Formula, Symmetry, Method, Result, lab value
rutile WO2, P42/mnm, PBE, density 10.63 g/cm³; mean distance to the nearest neighbour 1.983 Å; lattice constant a 4.995 Å; lattice constant c 2.702 Å; mean distance from the W site to its 6 nearest neighbours 2.031 Å, "WO2 (monoclinic, P21/c): density 10.8 g/cm³ (298 K)"
AlB7N6Sb2, No. 6, PBE+D3(BJ), density 3.420 g/cm³; mean distance to the nearest neighbour 1.625 Å; lattice constant a 4.241 Å; lattice constant b 2.599 Å; lattice constant c 18.95 Å; β of the conventional cell 90.98 °, -